Computed values

B4 MgSe; HSE06; computed band gap 3.7 eV; vs lab value: MgSe (zincblende, F-43m): band gap = 4.0 eV
Cs2ZrBr3Cl3 (space group P1); r²SCAN+rVV10; V/N 32 Å³/atom
VMoWS4 (space group Cm); OFR2 (remark: not the ground state); magnetic moment 0.4 μB/atom
Cu2CdSiSe4 (space group I-42m); PBEsol; V/N 22 Å³/atom
Zr4SeS3 (space group I4mm); LAK (remark: doubtful: it includes the strain energy of another functional's geometry); formation enthalpy -1.5 eV/atom
MoGaB4 (space group Immm); PBEsol (remark: without LO-TO splitting); top zone-centre optical mode 938 cm⁻¹
Rh7Ga (space group Fm-3m), +0.8% [001] uniaxial strain; HSE06; electronic density of states near the Fermi level (within about 0.2 eV) 0.807 states/eV per atom; total energy per atom referenced to zero strain 0.683 meV atom⁻¹; axial stress under uniaxial loading (tensile positive) 2.021 GPa
SnO2 (space group P-3m1); rev-vdW-DF2; lowest optical phonon frequency at Γ (imaginary shown as negative) 399.9 cm⁻¹
In3Ga (space group Pm-3m); r²SCAN+D3(BJ)-ATM; formation enthalpy 0.1 eV/atom
Na3AuSe2 (space group R-3c); PBEsol; formation enthalpy -0.8 eV/atom
In4AlAs5 (space group I-4m2); PBEsol; compression modulus 58 GPa
MgBi4O8 (space group P-1), biaxial ε_∥ = -1%, (001) plane; HSE06; largest O–ligand distance in the first coordination shell 2.375 Å; lattice strain Δd/d_0 of the (001) planes 0.676 %
Al3NP2 (space group P3m1); HSE06; a 3.604 Å; lattice parameter c 8.960 Å; D_calc 2.584 g cm⁻³; ⟨d_NN⟩ 2.127 Å; shortest center-to-vertex distance in the P coordination polyhedron 2.279 Å; largest P–ligand distance in the first coordination shell 2.347 Å
HfMoGe (space group Pnma); HSE06; electronic density of states near the Fermi level (within about 0.4 eV) 0.328 states/eV per atom
C (space group R-3m), +3.6% uniaxial strain along [0001]; r²SCAN+rVV10; a 2.456 Å; lattice parameter c 21.24 Å; D_calc 2.158 g cm⁻³; ⟨d_NN⟩ 1.418 Å; shortest center-to-vertex distance in the C coordination polyhedron 1.418 Å; largest C–ligand distance in the first coordination shell 1.418 Å; vs lab value: unstrained C (fcc): density = 3.515 g/cm³
Zr6GaSi (space group Pm-3); HSE06 (remark: without LO-TO splitting); top zone-centre optical mode 251 cm⁻¹